First-principles data

Within one-shot HSE06 on r2SCAN+rVV10 orbitals and geometries, a free-standing (011) film of 2 cation layers cut from polar orthorhombic (Pmn21) HfO2 (indexed on a 3.4 × 5.1 × 3.8 Å cell, bare, faces named by its polarization as cut) (remark: not checked against measurements; the film left that phase as it relaxed, and what it became depends on the search) is found to have a slab energy in excess of the bulk crystal divided by the total area of both surfaces of 0.950 J m⁻² and an energy with respect to the bulk monoclinic (P21/c) phase of 780.0 meV per cation.
an isolated slab with 6 metal-atom layers built from bulk ferroelectric Pca21 Hf0.5Zr0.5O2 in the (001) orientation (polar axis c, Hf and Zr in alternate planes, at -3% biaxial strain, bare, faces named by its polarization as cut) was studied in r2SCAN+rVV10 (remark: not checked against measurements; the film left that phase as it relaxed, and what it became depends on the search), where its slab excess energy over the equally strained bulk, divided by the combined area of both faces equals 1.709 J m⁻², its relative energy (unstrained monoclinic P21/c bulk taken as zero) equals 579.0 meV per cation and its vacuum level step across the film (positive-polarization side minus negative-polarization side) equals 0.00 eV.